Calculated properties

[DFT-r2SCAN] In₇Pd₂Sc(100) slab (space group I4/mmm), d_slab = 4.5 Å: mean NN distance = 2.779 Å, extent of the slab's atomic coordinates along the surface normal = 2.814 Å, closest atom–atom distance = 2.704 Å
[DFT-r2SCAN] ZnPdSr₂(112̄0) slab (space group R3m), d_slab = 8.8 Å: mean NN distance = 2.803 Å, extent of the slab's atomic coordinates along the surface normal = 6.732 Å, closest atom–atom distance = 2.458 Å